First-principles data

formula, symmetry, case, functional, result
SrMnSn, P4/nmm, lattice parameters set to BaMnSn values, rVV10, net moment 0.0 μB/atom
Mg3ZnSe2Te2, R3m, -, PBEsol, mean electron mass 0.14 m_e